First-principles data

Q: What does r2SCAN+rVV10 give for trigonal Rb3SrMg2Cl9 (No. 164)?
A: The distance to the next valence band is 0.00 eV.